1. trigonal ordered In₀.₅Ga₀.₅P (P3m1), Ga_In⁰ center, 36 atoms per supercell, pure elements as reference: PET-OMat-S (machine-learned potential) defect formation enthalpy ΔHf -0.45 eV
2. cubic ordered GaSb₀.₂₅P₀.₇₅ (P-43m): PBE formation enthalpy -0.30 eV/atom